Computed values

Sc2FeRuCo4C2 (I4/mmm)
functional: WC
remark: doubtful: it includes the strain energy of another functional's geometry
energy of mixing from ScRuCo2C and ScFeCo2C in the P4/mmm structure: 6.965 meV/atom